Simulation summary

ScAg6Al6 (Immm) by r²SCAN -> real part of the dielectric constant at a wavelength of 633 nm -8.0, optical dielectric constant (imaginary part, 633 nm) 29